Computed values

CaPtAl(100) slab (P4/nmm, no. 129), 8.4 Å thick film
functional: HSE
density of states within about 0.2 eV of the Fermi level: 0.283 states/eV per atom

MgZn₂HgSe₂Te₂ (Pm, no. 6)
functional: r²SCAN
bulk modulus: 49 GPa